Calculated properties

| Compound | Space group | Method | Remark | Result |
|---|---|---|---|---|
| InS₂BrO₈ | C2/m, monoclinic | DFT-r2SCAN | - | indium electric field gradient (V_zz) 5.59 ×10²¹ V/m²; (V_xx − V_yy)/V_zz at the In site 0.57; In quadrupolar coupling constant C_Q (absolute value) 104 MHz; position of the highest-frequency peak in the indium NQR spectrum 16.9 MHz; sulfur electric field gradient (V_zz) 1.24 ×10²¹ V/m²; (V_xx − V_yy)/V_zz at the S site 1 |
| GaLa | Pm-3m, cubic | DFT-r2SCAN | - | average QTAIM charge of La 1.21 e; average QTAIM charge of Ga -1.21 e |
| Au₂NiTlO₆ | C2/c, monoclinic | r²SCAN+U | - | average QTAIM charge of Tl 1.61 e; average QTAIM charge of Ni 1.46 e; average QTAIM charge of Au 1.25 e; average QTAIM charge of O -0.93 e |
| LaTl₂KBr₆ | P2₁/c, monoclinic | r²SCAN+rVV10 | - | La 4f orbital occupancy per atom 0.2; occupied La 4f band center relative to the valence band maximum -1.11 eV; Br 4p orbital occupancy per atom 5.4; occupied Br 4p band center relative to the valence band maximum -1.44 eV |
| Sn₂AuMg₄ | Cmmm, orthorhombic | DFT-r2SCAN | - | calculated band gap E_g 0.0 eV |
| Ir₂MgSi | P4/mmm, tetragonal | DFT-r2SCAN | - | plasma frequency 5.87 eV; Fermi velocity v_F (rms) 7.35 ×10⁵ m/s; ρλ 11.9 ×10⁻¹⁶ Ω m²; smallest principal plasma frequency 5.77 eV; maximum plasma frequency 6.07 eV; product of resistivity and electron mean free path along the most favourable axis 8.52 ×10⁻¹⁶ Ω m² |
| MnCo₂O₆ | Cmce, orthorhombic | r²SCAN+U+rVV10 shifted to the HSE06 gap | - | real part of the refractive index for E ∥ a at 589 nm 3.27; refractive index at 589 nm for light polarized along b 3.23; refractive index for 589 nm light polarised parallel to the c-axis 2.48 |
| Fe₈Mo₃Ti | P3m1, trigonal | DFT-r2SCAN | - | Ti local moment -0.49 Bohr magnetons |
| LaSr₂Te₃ | P-3m1, trigonal | r²SCAN+rVV10 | - | bare conduction-electron plasma energy E_p 2.60 eV; lowest of the three principal unscreened plasma energies 1.29 eV; position of the lowest plasmon resonance 1.16 eV; threshold photon energy ħω_ib for interband absorption 0.63 eV; transparency bandwidth above the plasmon resonance 0.00 eV; total solar absorptance of an opaque surface 74 % |
| HgAgCl₄ | P2₁/c, monoclinic | r²SCAN+rVV10 shifted to the HSE06 gap | - | calculated absorption onset relative to the band gap 0.21 eV; threshold energy for direct absorption of 10 per micrometer 1.56 eV; optical absorption coefficient for vertical transitions at a wavelength of 589 nm 2.2 per μm; photovoltaic efficiency limit of a 0.5 μm film from direct optical transitions 25.5 % |
| C₈H₉CuF₈N₄Sb | P4/nmm, tetragonal | r²SCAN+rVV10 shifted to the HSE06 gap | - | threshold energy for direct absorption of 1 per micrometer 3.86 eV; calculated absorption onset relative to the band gap 0.19 eV; threshold energy for direct absorption of 10 per micrometer 3.95 eV; optical absorption coefficient for vertical transitions at a wavelength of 589 nm 0.00 per μm; photovoltaic efficiency limit of a 0.5 μm film from direct optical transitions 0.2 % |
| AuCuCaP | P4/nmm, tetragonal | DFT-r2SCAN | - | shear elastic modulus 27.7 GPa; modulus of elasticity 74.3 GPa; ν 0.34; volumetric mass density 7.34 g/cm^3; bulk modulus 74.0 GPa; A_U 2.5 |
| Al₂Ir₂CoMnHf₂ | P-4m2, tetragonal | DFT-r2SCAN | - | saturation magnetization 0.19 T; spin polarization of the density of states at the Fermi level -6 % |
| AlRu₃Sc₃Ge₂ | P-62m, hexagonal | DFT-r2SCAN | - | real permittivity ε′ at 633 nm 7.3; imaginary dielectric function ε_2(633 nm) 20 |
| PuTbBaO₆ | P-31c, trigonal | DFT-HSE06 | 4f levels left out | calculated band gap E_g 3.2 eV |
| BaMoON2 | C2221 | DFT-r2SCAN | - | Ba 5p orbital occupancy per atom 5.9; occupied Ba 5p band center relative to the valence band maximum -11.30 eV; Mo 4d orbital occupancy per atom 3.8; occupied Mo 4d band center relative to the valence band maximum -3.90 eV; O 2p orbital occupancy per atom 5.1; occupied O 2p band center relative to the valence band maximum -2.68 eV |
| Zn₅Cu₅Ni₂ | C2/m, monoclinic | DFT-r2SCAN | - | worst-axis resistivity scaling figure of merit ρ_0 × λ 9.43 ×10⁻¹⁶ Ω m² |
| UHg₂RbI₆ | R-3, rhombohedral | r²SCAN+U | - | mean Rb Bader volume 30.9 Å³; mean Hg Bader volume 47.5 Å³; mean U Bader volume 20.7 Å³; mean I Bader volume 51.4 Å³ |
| Ga₃La | C2/m, monoclinic | DFT-r2SCAN | - | ΔE_f -0.7 eV/atom |
| C13H15ClN2O4 | P-1 | r²SCAN+rVV10 | - | m_n* at 21° to the bc-plane normal 1.9 m₀; effective electron mass at 17° to the c direction 4.2 m₀; effective mass of electrons (4° from the normal to the a–c plane) 13 m₀ |
| CrTlGeSe₃ | P2₁/m, monoclinic | r²SCAN+rVV10 shifted to the HSE06 gap | - | calculated absorption onset relative to the band gap 0.41 eV; threshold energy for direct absorption of 10 per micrometer 1.76 eV; optical absorption coefficient for vertical transitions at a wavelength of 589 nm 29 per μm; photovoltaic efficiency limit of a 0.5 μm film from direct optical transitions 6.5 % |
| UNaK₂Br₆ | P2₁/c, monoclinic | r²SCAN+U | - | Na quadrupolar coupling constant C_Q (absolute value) 0.278 MHz; position of the highest-frequency peak in the sodium NQR spectrum 0.141 MHz |
| TiMn₇Ca₃Sr₅O₂₄ | Cm, monoclinic | r²SCAN+U | - | titanium electric field gradient (V_zz) -0.196 ×10²¹ V/m²; (V_xx − V_yy)/V_zz at the Ti site 0.20; Ti quadrupolar coupling constant C_Q (absolute value) 1.17 MHz; position of the highest-frequency peak in the titanium NQR spectrum 0.250 MHz |
| Pd₆BiO₈ | Fm-3m, cubic | DFT-r2SCAN | - | real permittivity ε′ at 633 nm 9.1; imaginary dielectric function ε_2(633 nm) 6.9 |